DFT results

Q: What does DFT (PBEsol) give for a neutral missing Ta atom in aluminum tantalum oxide (AlTaO₄) [P2/c, No. 13] (supercell size: 24 atoms, reference: pure elements)?
A: The formation energy is 17.37 eV.

Q: What does DFT (r2SCAN) give for neutral Mg on the In site in ordered Mg₀.₅Cd₀.₅In₂O₄ [F4̄3m, No. 216] (supercell size: 28 atoms, reference: pure elements) (remark: doubtful: it includes the strain energy of another functional's geometry)?
A: The formation energy is -0.04 eV.

Task: estimate the DFT (PBE) result for a neutral missing Bi atom in scandium bismuth aluminum oxide (Sc₂BiAlO₆) [R3, No. 146] (supercell size: 40 atoms, reference: pure elements).
Answer: formation energy 3.43 eV

Task: estimate the r2SCAN+D4 result for a neutral Li interstitial in Ga₂AlInAs₂BiSb [Pm, No. 6] (supercell size: 32 atoms, reference: pure elements) (remark: doubtful).
Answer: formation energy -0.14 eV

Task: estimate the PET-OMAD-S (machine-learned potential) result for neutral Sn on the Si site (site 1 of 4) in ordered Sn₀.₁₂₅Si₀.₈₇₅ [P4̄m2, No. 115] (32-atom cell, Si-rich growth conditions).
Answer: formation energy -0.09 eV

Task: estimate the PET-OMat-S (machine-learned potential) result for neutral Au on the Cu site in L12 Cu₃Au [Pm3̄m, No. 221] (32-atom cell, Au-rich growth conditions).
Answer: formation energy 0.06 eV

Task: estimate the DFT (PBE) result for a neutral missing Ca atom in a sheet of CaH₂O₂ (supercell size: 35 atoms, reference: pure elements).
Answer: formation energy 9.96 eV

Q: What does MACE-MPA-0 (machine-learned potential) give for a neutral missing Ru atom in ruthenium niobium oxide (RuNbO₄) [Cmmm, No. 65] (supercell size: 24 atoms, reference: pure elements)?
A: The formation energy is 0.73 eV.